Compound	Symmetry	System	Functional	Remark	Isotropic ¹⁷O hyperfine coupling a [MHz]	Axial ¹⁷O hyperfine coupling b (A∥ = a + 2b) [MHz]	Quadrupole coupling eQVzz/h of ¹⁷O [MHz]	Net spin on the atom (in its Voronoi cell) [electrons]
monoclinic zirconium dioxide	P21/c, monoclinic	defect pair of Ta substituting for Zr and Mg substituting for Zr, charge -2, spin 1/2, about C1 symmetry, nucleus: O with 1 Ta at 2.02 Å and 2 Zr at 2.09 to 2.14 Å, 2.02 Å from the atom with the most spin	PBEsol on HSE06 geometries	-	2.82	-1.95	-1.43	0.028
hexagonal lanthana	-	defect pair of Si substituting for La and Ge substituting for La, charge +1, spin 1/2, about C1 symmetry, nucleus: O with 1 Ge at 1.87 Å and 5 La at 2.76 to 3.01 Å, 1.87 Å from the atom with the most spin	DD-PBE0 on HSE06 geometries	this charge is never the stable one	-46.5	-22.3	-4.59	0.136
ordered Hf0.5Zr0.5O2	Pc, monoclinic	defect pair of Y substituting for Zr and La substituting for Hf, polar orthorhombic phase, Hf and Zr in alternate (001) planes, charge -1, spin 1/2, about C1 symmetry, nucleus: O with 2 Hf at 2.13 to 2.20 Å, 1 Zr at 2.27 Å and 1 O at 2.28 Å, with the most spin	PBEsol on HSE06 geometries	this charge is never the stable one; the defect's images may have set the spin's place	-32.6	-68.9	-6.08	0.446
monoclinic HfO2	P21/c	Al on Hf's site next to Ta on Hf's site, charge -1, spin 1/2, about C1 symmetry, nucleus: O with 1 Al at 2.10 Å, 2 Hf at 2.15 to 2.36 Å and 1 Ta at 2.23 Å, 2.23 Å from the atom with the most spin	PBEsol on HSE06 geometries	-	0.61	-3.36	1.64	0.031